## HfTaTeSSe2 (Pm), +1.2% biaxial strain in the (001) plane
rVV10 results
near-Fermi-level density of states (DOS, window half-width ≈ 0.4 eV): 0.495 states/eV per atom
strain energy per atom: 2.931 meV per atom
mean in-plane stress (negative in compression): 1.509 GPa

## Cu<sub>4</sub>TlRbCl<sub>4</sub>I<sub>2</sub> (Pm, #6)
GGA-PBEsol results
formation energy per atom: -0.77 eV/atom